Compound; System; Theory; Remark; Electronic energy of the eighth transition state relative to the separated reactants (Si-N breaks) [kJ/mol]
H3PO4-assisted water attack on the H-rich nitride or polysilazane model cluster SiH(NH2)2-NHSiH3 in the aqueous phase with rupture of the Si–N bond; 3 additional explicit H₂O, etchant at 1 mol L⁻¹, associative reaction path; ωB97M-V/SMD//B3LYP-D4; "this method missed its lab check; no saddle was found, so a constrained structure stands in for it"; -81.7